Calculated properties

| compound | space group | system | theory | remark | maximum zone-center phonon frequency (no LO-TO splitting) [1/cm] |
|---|---|---|---|---|---|
| AlSBr | Pmn2₁, #31 | cell parameters taken from GaSBr | rVV10 | without LO-TO splitting | 451 |